Simulation summary

[one-shot HSE06 on r2SCAN+rVV10 orbitals and geometries] free-standing ZrO2 slab (parent phase: monoclinic P21/c, orientation: (-111), cation layers: 2), surface oxygen replaced by fluorine (2 F per O), 4 O exchanged per side per 44 Å² (remark: not checked against measurements; it may have no barrier to the lower form; only metastable): γ_surf (mean of both faces, relative to the crystal and free HF and H2O at 0 K) = -0.89 J m-2, energy measured from bulk monoclinic (P21/c) and reservoirs of free HF and H2O at 0 K = -612.9 meV per cation, formation energy of the F-substituted slab from the clean slab and HF with loss of H2O, per O replaced by 2 F (negative if favourable) = -1.317 eV, ionization potential change ΔI compared with the bare slab (bulk valence band top to vacuum level, both faces averaged) = 2.77 eV